Simulation summary

Task: estimate the PBEsol result for Si4TaTi (P2/c) (under biaxial strain of +0.75% in the (100) plane).
Answer: density of states within about 0.4 eV of the Fermi energy 0.294 states/eV per atom, E_strain 1.855 meV/atom and ⟨σ∥⟩ (tension positive) 2.767 GPa

Q: What does PET-MAD-S 1.6 (machine-learned potential) give for CsF6I (R-3m)?
A: The c44 is 6.57 GPa, the Poisson's ratio from the Hill-averaged bulk and shear moduli is 0.303, the aggregate compressional wave velocity VP is 2.335 km/s, the transverse wave speed cT in a polycrystalline solid is 1.242 km/s and the elastic Debye temperature θD is 153.0 K.

Q: What does PBEsol+DMFT give for Co6Pt5Ti (Cmmm)?
A: The highest long-lived on-site d-electron moment in the paramagnetic (PM) phase is 1.079 Bohr magnetons, the largest equal-time local magnetic moment of any d shell is 1.718 Bohr magnetons and the m*/m_band is 2.505.

Q: What does PET-OMat-S (machine-learned potential) give for Co4Cr3Si (I4/mmm)?
A: The c44 is 148.9 GPa, the Poisson's ratio from the Hill-averaged bulk and shear moduli is 0.270, the aggregate compressional wave velocity VP is 6.798 km/s, the transverse wave speed cT in a polycrystalline solid is 3.817 km/s and the elastic Debye temperature θD is 562.3 K.

Task: estimate the rev-vdW-DF2 result for Cl2N3SSeV (P-1).
Answer: cell volume per atom 18.8 Å^3/atom

Q: What does HLE17 give for AlO (P41212)?
A: The theoretical E_gap is 4.53 eV.

Q: What does LDA give for HfSi5N8 (F-43m)?
A: The average electron effective mass is 0.49 m_0.

Task: estimate the PET-MAD-S 1.6 (machine-learned potential) result for CaIn2Ir (Cmcm) (remark: without LO-TO splitting).
Answer: maximum zone-center phonon frequency (no LO-TO splitting) 192 cm⁻¹